Formula; Space group; Case; Theory; Remark; Result
dissociation of adsorbed CH₃N into CH₃* and N* on Si-terminated TaSi₂(101̄2); -; -; harmonic transition-state theory on r²SCAN+rVV10//rev-vdW-DF2; "the same calculation in rev-vdW-DF2 missed its lab check on barriers; the surface itself rearranges"; "log10 k_f(200 °C) in s⁻¹ -6.0; log10 k_f(300 °C) in s⁻¹ -2.5; log10 k_f(400 °C) in s⁻¹ 0.0; log₁₀(k_−1/s⁻¹), reverse step, per site with θ = 1 for each reacting adsorbate, T = 300 °C -6.9"
Cl atom elimination from VOCl upon gas-phase electron capture to leave the VO⁻ anion; -; -; CCSD(T)//ωB97X-D3(BJ); "not checked against measurements; some of this molecule's thresholds have a large triples correction; spin-contaminated"; thermochemical reaction threshold ΔE(0 K) 3.25 eV
the aqueous conversion of [BiF3(H2O)4] (capped trigonal prismatic, singlet) to [BiF3(H2O)3] (octahedral, singlet); -; balanced by liquid water; ωB97M-V/SMD//B3LYP-D4 with 12 explicit outer waters and a learned potential's vibrations; "not checked against measurements; unsure by about 10 kJ/mol"; standard Gibbs free energy change at 25 °C 10.0 kJ mol⁻¹
amorphous gallium-zinc oxide (1:1 Ga:Zn); -; "Ga atom (with a share of the trapped electrons; neighbours O at 1.83, 1.90 and 1.95 Å; nearest metal Ga at 2.38 Å; 2.29 Å from the defect) at an O vacancy holding one H (charge -1; as H on metal; the missing O was bonded to 3 Ga; nearest metals Ga at 1.8 Å, Ga at 1.9 Å, Ga at 2.3 Å, Zn at 3.1 Å and Zn at 3.2 Å)"; LAK on r²SCAN geometries; "such values missed their lab check; a learned potential made the glass; metals trap two of the electrons, and in HSE06 such forms are almost never as stable as charge +1"; "NQCC C_Q for Ga-71 29.9 MHz; asymmetry η_Q of the quadrupole coupling tensor 0.45"
Mo(110) surface with a 1/2 ML (2×1) oxygen overlayer in threefold sites; -; "surface Mo atom (bonded to H, O and 10 Mo; 1.2 Å below the adsorbate-free surface's top heavy atom) beside reacted CF3COOH (split into C2F3O2 (on Mo) and H (on Mo)), coverage 0.89 × 10¹⁴ cm⁻²"; PBEsol ΔSCF on r²SCAN+rVV10 geometries; "its lab check passed, but had no case like this; other products may be lower"; "BE(Mo 3d5/2) relative to the Fermi edge with single-line experimental calibration 228.05 eV; Mo 3d5/2 core-level shift with respect to the substrate line 0.15 eV"
amorphous SiO₂ with 4.1 OH/nm²; -; reaction O-H* + CoCp(CO)2 → O-Co(CO)2* + CpH (CoCp(CO)2 = dicarbonyl(cyclopentadienyl)cobalt), 1.45 nm² surface unit cell; optB88-vdW//r²SCAN+rVV10; "not checked against measurements; one patch of a glass that a learned potential made; other bonds change too; the slab has a lower form"; "reaction energy with the products still adsorbed, referenced to the separated reactants 0.11 eV; ΔE_rxn (separated reactants → separated products) 0.83 eV; desorption energy E_des of the gas-phase product 0.72 eV"
InGaZnO₄ (amorphous); -; "O atom (neighbours Zn at 1.87 Å (which has 4 O), Zn at 1.87 Å (3 O), In at 2.05 Å (5 O); 2.54 Å from the defect) at an O vacancy (charge +2; the missing O was bonded to 1 In, 1 Ga and 1 Zn; nearest metals In at 2.1 Å, Zn at 2.2 Å, Ga at 2.4 Å, Zn at 2.9 Å and Zn at 3.0 Å), broadening of 1 eV, energy axis shifted so the ZnO peak matches experiment"; r²SCAN with a full core hole; "such values missed their lab check; a learned potential made the glass"; "X-ray absorption onset E_onset at the O K edge (0.25 Mb criterion) 531.56 eV; center of gravity of the O K-edge absorption from 528 to 548 eV 538.75 eV; E_peak (O K-edge XAS, peak 1 of 3) 535.5 eV; photon energy of O K-edge absorption peak 2 of 3 539.8 eV; O K-edge photoabsorption peak location (no. 3 of 3) 542.8 eV"
dissociative ionization of gaseous W(CO)₃(N₂) by electron impact to give W(CO)₃ + N₂⁺ + 2 e⁻; -; -; B2GP-PLYP-D3(BJ)//ωB97X-D3(BJ); not checked against measurements; thermochemical reaction threshold ΔE(0 K) 16.68 eV
aluminium nitride; P6₃mc; wurtzite-type, compressed along [21̄1̄0] with transverse and shear stresses relaxed to zero; r²SCAN; -; "transverse strain perpendicular to the loading direction and to [0001] at 12% compressive strain 3.0 %; transverse strain perpendicular to the loading direction and to [0001] at 14% compressive strain 3.5 %"
amorphous indium gallium zinc oxide with an atomic ratio of In:Ga:Zn = 2:1:1; -; "In atom (neighbours O at 2.16, 2.21, 2.22, 2.24, 2.25 and 2.29 Å; nearest metal Ga at 3.13 Å; 4.91 Å from the defect) at an O vacancy (charge +1; the missing O was bonded to 1 In, 1 Ga and 1 Zn; nearest metals Zn at 1.7 Å, Ga at 2.0 Å, In at 2.2 Å, Ga at 2.8 Å and Zn at 3.5 Å)"; HSE06 on r²SCAN geometries; "a learned potential made the glass; it may ionize in a larger cell; this form is never the stable one in HSE06"; "s-orbital spin population in the atom's PAW sphere 0.002 electrons; l = 1 projected spin population in the atom's PAW augmentation sphere 0.001 electrons; spin-up minus spin-down d occupation in the atom's PAW sphere 0.001 electrons"
gas-phase ion-pair formation e⁻ + LaCp2 → LaCp⁺ + Cp⁻ + e⁻; -; -; B2GP-PLYP-D3(BJ)//ωB97X-D3(BJ); not checked against measurements; thermochemical reaction threshold ΔE(0 K) 7.43 eV
Ti(N(CH3)2)3Cp adsorbed on Si-terminated TiSi(210) (axes b < c < a); -; -; detailed balance with unit sticking on optB88-vdW//rev-vdW-DF2; the same calculation in rev-vdW-DF2 missed its lab check on binding energies; "log10 of the desorption rate constant in s⁻¹ at 200 °C 5.8; log10 of the desorption rate constant in s⁻¹ at 300 °C 8.1; log10 of the desorption rate constant in s⁻¹ at 400 °C 9.8"
Sc in place of Hf at the 180° domain wall on (100) in polar orthorhombic (Pca21) HfO2; -; with the tetragonal pattern kept and the polar layers in register, charge -1, defect at (0, 0, 0) of the non-polar parent's cell, one defect per 51 Å² of wall; r²SCAN+rVV10; "not checked against measurements; uncorrected for its images' field, which can attract the wall"; abs(ΔE) between the two domains 0.002 eV
dimerized Si(100)-(2×1) surface saturated with one H atom per dimer atom; -; reaction MoOF4 → MoOF4* (in which the surface's Si-H bond parts), 1.18 nm² surface unit cell; rev-vdW-DF2//r²SCAN+rVV10; "r2SCAN+rVV10 missed its lab check on barriers; a higher saddle may lie on the way; a spin crossing wasn't calculated; its electronic state is in doubt; the path was followed in a higher electronic state"; TS energy relative to separated reactants 0.89 eV
amorphous Si3N4 with 4.3 NH2 and 4.3 NH per nm²; -; "reaction N-[C2H6ClSi]* + Ru(EtCp)2 → N-Ru(EtCp)* + [C2H6ClSi]EtCp (Ru(EtCp)2 = bis(ethylcyclopentadienyl)ruthenium) at a full inhibitor layer of dichlorodimethylsilane (bound by SiMe2Cl2 + H* → SiC2H6Cl* + HCl; 2.6 per nm²), 1.16 nm² cell, gas at 10 Pa"; transition-state theory on r²SCAN+rVV10; "not checked against measurements; from a constrained structure, not a true saddle; its edge-sharing tetrahedra may be unusually reactive; one patch of a glass that a learned potential made; the final products' energy is unknown; the slab has a lower form; with estimated vibrations"; "log10 of the net rate per site in s⁻¹ at 150 °C, ignoring competing reactions -65.7; log10 of the net rate per site in s⁻¹ at 250 °C, ignoring competing reactions -53.4; log10 of the net rate per site in s⁻¹ at 350 °C, ignoring competing reactions -45.0"
a single Ir adatom on Cu(100); -; -; r²SCAN+rVV10; this method missed its lab check on metal adatoms; energy of adsorption from the free atom (negative for stable adsorption) -5.024 eV
gas-phase ion-pair formation e⁻ + Sn(O)Me → SnO⁻ + CH3⁺ + e⁻; -; -; CCSD(T)//ωB97X-D3(BJ); not checked against measurements; thermochemical reaction threshold ΔE(0 K) 9.59 eV
the reaction Co(tmeda)Cl2* + SiI3* → Co(tmeda)Cl* + SiClI3* on Si-terminated CoSi2(111); -; tmeda: tetramethylethylenediamine; rev-vdW-DF2; "this method missed its lab check; close to its periodic image, so may depend on the cell's size; the path may rise further; the barrier may be far too high, as the path may not begin at the reactant's lowest pose; only an estimate, as no saddle converged"; E_a relative to separately adsorbed reactants 1.38 eV
HCOOH* → CHOH* + O* on EtCp-precovered Ru(0001) (1.9 EtCp/nm²); -; 1.59 nm² surface supercell; r²SCAN+rVV10//rev-vdW-DF2; "not checked against measurements; an adsorbed state may be short-lived"; reaction energy with each species adsorbed separately -0.65 eV
hafnium dioxide; -; struck Hf lattice atom, monoclinic baddeleyite structure, axes a < b < c, β = 99°, bonded to 7 O, 192-atom cell at 0 K, kicked about 3° off [100], 33° from pointing at a bonded neighbour, on a line that passes 1.1 Å from the O atom 1.7 Å ahead; r²SCAN molecular dynamics; may be off, as a trajectory didn't conserve energy well; "maximum kinetic energy of any atom other than the PKA at a recoil energy of 13.1 eV 1.1 eV; maximum kinetic energy of any atom other than the PKA at a recoil energy of 14.3 eV 1.1 eV"
bare RuAl (110) substrate; -; "C atom (bonded to 2 H and 2 C; C-C 1.50 to 1.52 Å) of intact adsorbed Ru(EtCp)2, coverage 1.00 × 10¹⁴ cm⁻²"; r²SCAN+rVV10; "partly dissociated, with a bond stretched by over 18%; at best metastable, as a reacted form is lower"; "bonded C–H distance 1.10 Å; vertical distance above the highest heavy atom of the adsorbate-free surface 3.2 Å"
reaction tmeda* → CH3N(CH2)CH2CH2N(CH3)CH3* + H* on Ni/Si-terminated NiSi(111); -; tmeda: tetramethylethylenediamine; r²SCAN+rVV10//rev-vdW-DF2; the same calculation in rev-vdW-DF2 missed its lab check; "transition-state energy relative to the adsorbed reactant 1.58 eV; TS energy vs. gas-phase reactant -0.40 eV"
Hf-N bond breaking at the oxidized surface of hafnium nitride (modeled by the cluster Hf(OH)₃-NHHf(OH)₃) by an aqueous F⁻ etchant; -; plus 3 explicit H2O, etchant conc. 1 M, route beginning with attachment of the incoming group to the metal; r²SCAN-D4/SMD//B3LYP-D4; "this method missed its lab check; the change with temperature is unreliable; the metal has fewer neighbors than in many solids, so may react far more easily than its film; the metal may hold too few waters; ωB97M-V's barriers on metals are below measured ones; forms with a further bridge, which can be much lower, were left out"; decadic logarithm of the Eyring–Polanyi rate per bond in s⁻¹ at 80 °C with etchant at 1 mol dm⁻³ 1.1
B-tantalum(V) oxide; -; Ir dopant on a Ta site; HSE06; "spin-orbit coupling matters here, and is left out; less sure for a partly filled d or f shell; a charge may not be stable; the carriers may be the host's own; the host's gap is unsure"; "transition level (+4/+3) above E_v 0.20 eV; transition level (+4/+3) below E_c 4.56 eV"